Calculated properties

compound, system, theory, remark, magnetic moment of the Mo solute [μB]
Mo impurity in a Σ3 [11̄0](112) symmetric tilt boundary of FCC Cu, "replacing Cu, 1.6 solute atoms per nm²", r²SCAN, the functionals differ on the solute's moment, 0.94